CaPdBi2 (Cmcm)
functional: r2SCAN+rVV10
hyperbolic window width: 0.00 eV
⟨ε2^inter⟩ (800–2500 nm): 30